Computed values

Within r²SCAN shifted to the HSE06 gap, Gd<sub>3</sub>NbO<sub>7</sub> [C222<sub>1</sub>, No. 20] is found to have a RI (long-wavelength limit) of 2.08, an ε<sub>∞</sub> of 4.34, a refractive index at a wavelength of 589 nm of 2.13, a long-wavelength Δn of 0.061, a birefringence (λ = 589 nm) of 0.068 and an Abbe number of 33.

Within r²SCAN shifted to the HSE06 gap, Y4(Te4O10)(SO4)4 [P-1] is found to have a RI (long-wavelength limit) of 1.77, an ε<sub>∞</sub> of 3.12, a refractive index at a wavelength of 589 nm of 1.79, a long-wavelength Δn of 0.089, a birefringence (λ = 589 nm) of 0.101 and an Abbe number of 40.

Within r²SCAN+rVV10 shifted to the HSE06 gap, CdSb<sub>6</sub>S<sub>8</sub>I<sub>4</sub> [P-1, No. 2] is found to have a RI (long-wavelength limit) of 2.93, an ε<sub>∞</sub> of 8.58, a refractive index at a wavelength of 589 nm of 3.34, a long-wavelength Δn of 0.419, a birefringence (λ = 589 nm) of 0.627 and a photon energy hν at the 1 per micron onset of direct absorption of 2.46 eV.

CsPb2IF4 [P4/mmm] was studied in r²SCAN shifted to the HSE06 gap, where its RI (long-wavelength limit) equals 1.96, its ε<sub>∞</sub> equals 3.83, its refractive index at a wavelength of 589 nm equals 2.03, its long-wavelength Δn equals 0.078, its birefringence (λ = 589 nm) equals 0.099 and its Abbe number equals 17.